quartz (silicon(IV) oxide) (P3_221, no. 154), niobium atom occupying a silicon lattice site, charge -1, spin 1, about C2 symmetry, nucleus: O with 1 Si at 1.58 Å and 1 Nb at 1.97 Å, 1.97 Å from the atom with the most spin, mean of 2 alike
functional: HSE06
oxygen-17 hyperfine interaction tensor eigenvalue closest to zero: -0.29 MHz
¹⁷O A-tensor eigenvalue of intermediate magnitude: 3.78 MHz
oxygen-17 hyperfine interaction tensor eigenvalue farthest from zero: 7.00 MHz
core-polarisation term of the isotropic ¹⁷O HFCC: 1.89 MHz

amorphous InGaZnO4, Zn atom (bonded to 4 O; 3.87 Å from the defect) at an O vacancy holding one H (charge -1; as H on metal; the missing O was bonded to 1 In, 1 Ga and 2 Zn; nearest metals Ga at 1.7 Å, Zn at 2.0 Å, Zn at 2.4 Å, In at 3.1 Å and Ga at 3.2 Å)
functional: LAK on r²SCAN geometries
remark: such values missed their lab check; a learned potential made the glass; it may ionize in a larger cell; metals trap two of the electrons, and in HSE06 such forms are almost never as stable as charge +1
⁶⁷Zn NQCC (C_Q): 21.7 MHz